Q: What does HSE06 give for Mn2GeCl6 (space group C2/m) (90° magnetic spiral) (remark: doubtful: the k-mesh, or the interpolation on it, may be too coarse)?
A: The energy relative to the ferromagnetically initialized state is -6.530 meV per Mn atom.

Q: What does PBEsol give for TaMnRhPt (space group Pmmm) (120° magnetic spiral) (remark: doubtful)?
A: The energy relative to the ferromagnetically initialized state is 64.67 meV per Mn atom.

Task: estimate the r2SCAN result for MnPd5As (space group P4/mmm) (two-up, one-down spin sequence) (remark: doubtful).
Answer: energy relative to the ferromagnetically initialized state 56.22 meV per Mn atom

Q: What does r2SCAN give for MnSb4Se7 (space group C2/m) (two-up, one-down spin sequence) (remark: doubtful)?
A: The energy relative to the ferromagnetically initialized state is -1.357 meV per Mn atom.

Task: estimate the HSE06 result for MnPdSb4 (space group P2/m) (spins up-down-up-down) (remark: doubtful: it includes the strain energy of another functional's geometry).
Answer: energy relative to the ferromagnetically initialized state -0.683 meV per Mn atom

Q: What does r2SCAN give for TaMnCo2 (space group P4/mmm) (two-up, one-down spin sequence) (remark: doubtful: it includes the strain energy of another functional's geometry)?
A: The energy relative to the ferromagnetically initialized state is 214.4 meV per Mn atom.

Task: estimate the B1WC result for BaMnOsO6 (space group P312) (two-up, one-down spin sequence) (remark: doubtful).
Answer: energy relative to the ferromagnetically initialized state -139.5 meV per Mn atom

Q: What does PBEsol give for Ba2PbMnO6 (space group P-3m1) (spins up-up-down) (remark: doubtful)?
A: The energy relative to the ferromagnetically initialized state is -33.11 meV per Mn atom.

Q: What does PBEsol give for MnCoSn2 (space group P6/mmm) (magnetic moments in a 120° arrangement) (remark: doubtful)?
A: The energy relative to the ferromagnetically initialized state is 90.61 meV per Mn atom.

Task: estimate the LDA result for ThMn2Si2 (space group I4/mmm) (two-up, one-down spin sequence) (remark: doubtful: it includes the strain energy of another functional's geometry).
Answer: energy relative to the ferromagnetically initialized state -16.92 meV per Mn atom

Task: estimate the PBEsol result for MnNi3Ga2 (space group P-3m1) (120° magnetic spiral) (remark: doubtful).
Answer: energy relative to the ferromagnetically initialized state 7.580 meV per Mn atom

Task: estimate the r2SCAN result for MnTiSb2 (space group P-3m1) (120° magnetic spiral) (remark: doubtful).
Answer: energy relative to the ferromagnetically initialized state 117.5 meV per Mn atom

Q: What does r2SCAN give for MnAl2Ga (space group P63/mmc) (spins up-down-up-down) (remark: doubtful: it includes the strain energy of another functional's geometry)?
A: The energy relative to the ferromagnetically initialized state is -78.25 meV per Mn atom.

Q: What does HSE06 give for MnBPb (space group P21/m) (spins up-up-down-down) (remark: doubtful: the result may owe much to the strain of another method's geometry)?
A: The energy relative to the ferromagnetically initialized state is 43.07 meV per Mn atom.

Q: What does OFR2 give for TaMnIr2 (space group P4/mmm) (two-up, one-down spin sequence) (remark: doubtful)?
A: The energy relative to the ferromagnetically initialized state is 41.01 meV per Mn atom.